- diffusion of the pair of substitutional Zn and a vacancy on Si sites in bulk C54 TiSi2: RPBE (remark: not checked against measurements) migration barrier 0.86 eV
- diffusion of the interstitial H along the (211) twin boundary in C11b MoSi2: RPBE (remark: not checked against measurements) migration barrier (along [1-20]) 0.42 eV, migration barrier (along [21-5]) 0.42 eV, migration barrier in the easiest direction minus the bulk's 0.06 eV, migration barrier in the easiest direction minus the bulk's, plus the segregation energy -0.63 eV
- IrO2 [P42/mnm], Rh migration by the vacancy mechanism, on Ir's site, paired with a vacancy of Ir: r2SCAN (remark: not checked against measurements; activation energies built on it missed their lab check) migration barrier (along [1-10]) 4.59 eV, upper bound on the migration barrier (within the (001) plane) 4.87 eV, upper bound on the migration barrier (in all three dimensions) 5.00 eV, top of the highest hop in which the guest moves (above the lowest guest-vacancy pair) 4.31 eV
- RhAl [Pm-3m], vacancy-mediated migration of platinum, on Al's site, paired with a vacancy of Al: RPBE on r²SCAN geometries (remark: not checked against measurements; an upper bound; activation energies built on it missed their lab check) migration barrier (in all three dimensions) 2.29 eV, top of the highest hop in which the guest moves (above the lowest guest-vacancy pair) 1.39 eV